When an unsupported 8-cation-layer (011) slab cleaved from ferroelectric o-Hf0.5Zr0.5O2 (Pca21) (polar axis: c, cation order: alternating Hf/Zr planes, substitution: 2 Cl for one O, substitutions per face: 1 per 37 Å² cell, face labels: by as-cut polarization) is calculated with r2SCAN+rVV10 (remark: not checked against measurements; the film left that phase as it relaxed, and what it became depends on the search), the excess normal force per unit width per face along the 5.25 Å cell edge (positive in tension) is 1.04 N/m, the excess stress per surface transverse to the 5.25 Å cell edge (positive values tensile) is 1.37 N/m and the excess shear stress per face along the 5.25 Å cell edge (absolute value) is 0.34 N/m.